A substitutional platinum impurity at the nickel site in IrNi (R-3m, No. 166) (1 in 16) was studied in DFT-PBEsol, where its energy of substitution equals 0.1 eV.

Within DFT (LDA), a substitutional carbon impurity at the nitrogen site (next to 3 Zr) in Zr3Si3N8 (R3, No. 146) (1 in 16) (remark: doubtful: it includes the strain energy of another functional's geometry) is found to have an energy of substitution of 4.9 eV.

Within DFT-PBEsol, a (010)-oriented HfNb11 surface (Cmmm, No. 65) (7.0 Å film) is found to have a DOS within ~0.2 eV of E_F of 1.383 states/eV per atom.

a (010)-oriented TiCo surface (Pnma, No. 62) (10.2 Å film) was studied in DFT-PBEsol (remark: doubtful: this method may have relaxed the cell to another structure than the given one), where its DOS within ~0.2 eV of E_F equals 1.022 states/eV per atom.

Within DFT-PBEsol, a (100)-oriented SrZnGa2Sn surface (Imm2, No. 44) (6.7 Å film) is found to have a work function of 4.0 eV.

Within SCAN+rVV10, Ag2InSe2S (Cc, No. 9) (remark: doubtful: it includes the strain energy of another functional's geometry) is found to have an enthalpy of formation of -0.3 eV per atom.

A neutral As vacancy in Al4PAsSb2 (Amm2) (48-atom cell, from the pure elements) was studied in DFT (LDA) (remark: doubtful: it includes the strain energy of another functional's geometry), where its E_form equals 3.8 eV.

Within rVV10, a substitutional iodine impurity at the sulfur site (3-fold site) in Bi3S4 (R-3m, No. 166) (1 in 16) is found to have a DOS within ~0.4 eV of E_F of 0.400 states/eV per atom.